r2SCAN with a full core hole predicts that an O atom (neighbours Zn at 1.89 Å (which has 4 O), Zn at 1.92 Å (4 O), Zn at 1.96 Å (4 O), Zn at 2.04 Å (5 O); 3.36 Å from the defect) at an O vacancy (charge +2; the missing O was bonded to 4 Zn; nearest metals Zn at 1.7 Å, Zn at 2.1 Å, Zn at 2.9 Å, Zn at 2.9 Å and Zn at 3.0 Å) in a-In-Zn-O (cation ratio In:Zn = 1:5) (convolved with a 1 eV broadening function, energies calibrated on the observed peak of ZnO) (remark: such values missed their lab check; a learned potential made the glass) has an O K-edge absorption threshold (taken at a cross-section of 0.25 Mb) of 532.29 eV, an absorption-weighted mean photon energy ⟨E⟩ at the O K edge from 528 to 548 eV of 538.87 eV, a X-ray absorption peak energy E_p (O K edge, 1st of 2 peaks) of 536.4 eV and an O K-edge absorption peak energy (2nd of 2 peaks) of 543.2 eV.
r2SCAN gives C on O's site next to a vacancy of O in monoclinic HfO2 in P21/c (on the O site with 4 Hf neighbours at a mean 2.20 Å and the O site with 4 Hf neighbours at a mean 2.20 Å, net spin 1 μB at charge -1 and 0 μB at charge -2, in a metastable form at charge -1) (remark: such values missed their lab check) an E(q = -1, R_eq of q = -2) − E(q = -1, R_eq of q = -1) of 0.85 eV, a Huang-Rhys parameter for charge state -1, from the relaxed geometry of charge state -2 of 26, an energy of the effective phonon mode at charge -1, 1D configuration coordinate for the -1/-2 transition of 25 meV, an E(q = -2, R_eq of q = -1) − E(q = -2, R_eq of q = -2) of 0.81 eV, a Huang-Rhys parameter for charge state -2, from the relaxed geometry of charge state -1 of 24 and an energy of the effective phonon mode at charge -2, 1D configuration coordinate for the -1/-2 transition of 25 meV.
PBEsol predicts that Ti-site co-doped Ruddlesden-Popper Sr₅Ti₄O₁₃ (1 Al + 1 Nb per 2-formula-unit cell) (lowest-energy configuration located, stress-free cell, space-group symmetry C2, ideal RP axes chosen with a ≤ b) (remark: not checked against measurements; includes local shifts around the defects) has a mean Ti polar displacement along the a axis of 0.000 Å, a site-averaged Ti polar displacement δ_b of 0.000 Å, an average c-axis polar displacement of titanium atoms of 0.006 Å and an ionic polarization P_ion (nominal charges) of 0.2 μC/cm2.
HSE06 gives O interstitial near the o-Hf₀.₅Zr₀.₅O₂(100)/a-SiO₂ interface (0.2 Å into the orthorhombic Hf0.5Zr0.5O2 from interface 1, bonded to 1 Hf + 2 Zr at charge +1, bonded to 1 Hf + 2 Zr at charge -2) (remark: one site in one model; the defect moves or rebonds away from this site; this method missed its lab check; includes rebonding) a Franck–Condon level for the +1 → 0 charge change, measured up from the VBM of orthorhombic Hf₀.₅Zr₀.₅O₂ of 3.69 eV, a reorganization energy in the final charge state, q = +1 → 0 of 1.89 eV and a ΔQ between the relaxed geometries of charge states +1 and 0 of 7.4 amu^½ Å.